Task: estimate the DFT (r2SCAN) result for a tellurium dopant on an arsenic site (site 1 of 5) in GaIn5As5Sb [Cm] (1 in 15).
Answer: a 16.08 Å, lattice constant b 4.354 Å, length of lattice vector c 10.36 Å, average of the 4 shortest interatomic distances from the doping site 2.864 Å and atomic volume change ΔΩ/Ω_0 2.320 %

Task: estimate the DFT (r2SCAN) result for Pd substituting for Au in Mg2AuAg [Fm-3m] (1 in 16).
Answer: a 6.552 Å, average of the 8 shortest interatomic distances from the doping site 2.811 Å and atomic volume change ΔΩ/Ω_0 -0.218 %

Q: What does DFT (r2SCAN) give for Ba2GaAsO [P-1]?
A: The a is 4.421 Å, the lattice constant b is 6.619 Å and the length of lattice vector c is 9.831 Å.

Task: estimate the DFT (r2SCAN) result for SnAg2Pd3 [C2/m].
Answer: a 4.275 Å, lattice constant b 12.48 Å and length of lattice vector c 3.716 Å

Q: What does DFT (r2SCAN) give for Sn substituting for Zn (5-fold site) in CaZn2Al2 [P4/nmm] (5% Sn)?
A: The a is 4.185 Å, the length of lattice vector c is 11.11 Å, the average of the 5 shortest interatomic distances from the doping site is 2.760 Å and the atomic volume change ΔΩ/Ω_0 is 1.317 %.

Q: What does DFT-PBEsol give for a calcium dopant on a magnesium site (next to 2 Ag, 6 Au and 6 Mg) in Ag2Au2Mg3 [C2/m] (1 in 12)?
A: The a is 8.009 Å, the lattice constant b is 4.625 Å, the length of lattice vector c is 7.238 Å, the average of the 14 shortest interatomic distances from the doping site is 3.087 Å and the atomic volume change ΔΩ/Ω_0 is 2.499 %.

Task: estimate the DFT (r2SCAN) result for In substituting for Ga in Ti2GaN [P63/mmc] (1 in 8).
Answer: a 3.006 Å, length of lattice vector c 13.37 Å, average of the 12 shortest interatomic distances from the doping site 2.925 Å and atomic volume change ΔΩ/Ω_0 1.412 %

Q: What does DFT (r2SCAN) give for a silicon dopant on a phosphorus site in GaIn2PAs2 [P1] (1 in 6)?
A: The a is 5.881 Å, the lattice constant b is 7.244 Å, the length of lattice vector c is 8.344 Å, the average of the 4 shortest interatomic distances from the doping site is 2.516 Å and the atomic volume change ΔΩ/Ω_0 is 0.420 %.

Task: estimate the DFT (r2SCAN) result for a lithium dopant on a molybdenum site in MoTaN [P4/nmm] (6.25% Li).
Answer: a 3.073 Å, length of lattice vector c 7.801 Å, average distance from the dopant site to its nearest neighbor 2.086 Å and atomic volume change ΔΩ/Ω_0 -0.451 %

Q: What does DFT (r2SCAN) give for a zinc dopant on an indium site in Pb3InZr5 [P6_3/mcm] (1 in 4)?
A: The a is 8.870 Å, the length of lattice vector c is 6.002 Å, the average of the 8 shortest interatomic distances from the doping site is 2.844 Å and the atomic volume change ΔΩ/Ω_0 is -0.987 %.

Task: estimate the DFT (r2SCAN) result for Pt3La3P2 [Cmcm].
Answer: a 4.162 Å, lattice constant b 11.16 Å, length of lattice vector c 15.62 Å, ρ 9.737 g/cm^3, nearest-neighbor distance averaged over all atoms 2.695 Å and shortest interatomic distance d_min 2.402 Å

Task: estimate the DFT (r2SCAN) result for a boron dopant on a gallium site in GaIn3P4 [P-4m2] (1 in 4).
Answer: a 4.046 Å, length of lattice vector c 11.55 Å, average of the 4 shortest interatomic distances from the doping site 2.099 Å and atomic volume change ΔΩ/Ω_0 -2.807 %